Calculated properties

Task: estimate the r2SCAN result for Sn on the Si site in davemaoite (CaSiO3) in Pm-3m, #221 (1 out of 8) (remark: doubtful).
Answer: substitutional energy 4.6 eV

Q: What does PET-OMat-S+D3(BJ) (machine-learned potential) give for Sb on the Sn site (next to 2 S and 4 Se) in HfSnSSe3 in P2/m, #10 (1 out of 4)?
A: The substitutional energy is 0.5 eV.

Q: What does PBEsol give for Ge on the Sb site in HgSbP in P3m1, #156 (1 out of 9)?
A: The substitutional energy is -0.1 eV.

Q: What does LDA give for Fe substituting for Ti (site 2 of 2) in ZrTi4N2 in R-3m (1 in 16) (remark: doubtful: it includes the strain energy of another functional's geometry)?
A: The substitutional energy is 2.1 eV.

Q: What does optB88-vdW give for Pd substituting for Si (next to 4 Hf and 4 Si) in HfSi2 in C2/c (1 in 20) (remark: doubtful: it includes the strain energy of another functional's geometry)?
A: The substitutional energy is -0.6 eV.

Q: What does LDA give for Rh on the Si site (site 2 of 2) in 4H-SiC (1 out of 16) (remark: doubtful: it includes the strain energy of another functional's geometry)?
A: The substitutional energy is 4.3 eV.

Task: estimate the r2SCAN+rVV10 result for Sn on the In site (next to 2 As and 2 P) in In4AlPAs4 in I-4m2, #119 (1 out of 12).
Answer: substitutional energy 1.4 eV

Q: What does r2SCAN+rVV10 give for K on the Sr site in Sr2Pt3Sn in R-3m, #166 (1 out of 8) (remark: doubtful: it includes the strain energy of another functional's geometry)?
A: The substitutional energy is 1.3 eV.

Q: What does r2SCAN give for Co on the Ru site in Ca2LaRuO6 in R-3, #148 (1 out of 4) (remark: doubtful)?
A: The substitutional energy is 2.2 eV.

Task: estimate the PBEsol result for Y on the Ti site in TiS3 in P2_1/m, #11 (1 out of 8) (remark: doubtful: it includes the strain energy of another functional's geometry).
Answer: substitutional energy -0.1 eV

Task: estimate the PBEsol result for Nb substituting for Ta in TaRuPd2 in P4/mmm (1 in 8).
Answer: substitutional energy 0.2 eV

Q: What does MACE-MPA-0 (machine-learned potential) give for Nb on the Ta site (next to 6 Ir, 5 Si and 4 Ta) in ZrTa3Ir4Si4 in Pm, #6 (1 out of 6)?
A: The substitutional energy is -0.2 eV.

Q: What does PBEsol give for Cl on the P site (next to 3 Mn and 6 Rh) in MnRhP in P-62m, #189 (1 out of 9)?
A: The substitutional energy is 3.8 eV.

Q: What does SOGGA give for N on the O site (4-fold site) in Rb2Li2ThO4 in C2/m, #12 (1 out of 16) (remark: doubtful: it includes the strain energy of another functional's geometry)?
A: The substitutional energy is 5.3 eV.

Q: What does r2SCAN give for P on the S site (site 3 of 3) in Ba6PtS5 in C2/m, #12 (1 out of 15)?
A: The substitutional energy is 3.4 eV.

Q: What does rev-vdW-DF2 give for Bi on the Te site (site 1 of 2) in ordered PbS0.4Te0.6 in C2/m, #12 (1 out of 9)?
A: The substitutional energy is 1.7 eV.